Calculated properties

compound, case, method, longest Ti-C bond length in the adsorbate [Å], longest C–C bond in the adsorbed species [Å]
Ti(CH3)2Cp2 adsorbed on Si-terminated C54-TiSi2(111) precovered with 2.8 (Cp) per nm², 1.82 nm² cell, rev-vdW-DF2, 2.44, 1.42